Simulation summary

According to HSE, a nitrogen atom occupying an oxygen lattice site (N<sub>O</sub>) (site 1 of 3) in Al<sub>4</sub>CaSrO<sub>8</sub> in No. 44 (1 of 24 replaced) (remark: doubtful: it includes the strain energy of another functional's geometry) has an energy of substitution of 5.5 eV.

At the TASK level, IrTaSi in No. 62 shows a DOS near E<sub>F</sub> (about ±0.4 eV) of 0.224 states/eV per atom.

At the PET-OMAD-S (machine-learned potential) level, RuNb<sub>2</sub> (11-20) in No. 164 (4.5 Å thick film) shows a surface formation energy of 2.3 J m⁻².

According to rVV10, a two-dimensional (2D) nanosheet of Bi<sub>2</sub>InTe<sub>4</sub> in No. 166 (thickness of 2 layers) has a DOS near E<sub>F</sub> (about ±0.2 eV) of 0.501 states/eV per atom.

At the GGA-PBEsol level, neutral antisite niobium on the titanium sublattice (Nb<sub>Ti</sub>) in NbTi<sub>2</sub>Ge<sub>2</sub> in No. 127 (pure-element reservoirs, 40-atom supercell) shows a defect formation enthalpy ΔH<sub>f</sub> of 0.3 eV.

According to vdW-DF2, InSrN (100) in No. 129 (5.8 Å thick film) (remark: doubtful: the gap is so narrow that the bands may be crossed or inverted) has a calculated band-gap energy of 0.1 eV.

At the HSEsol level, Bi2Sb4SeTe8 in Cm shows a calculated smallest direct gap of 0.580 eV and a hole effective mass m<sub>h</sub>* harmonically averaged over directions of 0.178 m₀.

At the r²SCAN+D3(BJ) level, a two-dimensional (2D) nanosheet of TaHfSe<sub>2</sub>Te<sub>2</sub> in No. 10 (thickness of 2 layers) shows a cleavage energy E<sub>cl</sub> of 0.4 J m⁻².